First-principles data

Crystal  Symmetry  Functional  Remark  Energy of mixing from RbHgBiBr6 and RbHgBiCl6 in the P312 structure [meV/atom]
RbHgBiBr₅Cl  No. 1  DFT-HSE06  doubtful: it includes the strain energy of another functional's geometry  -0.819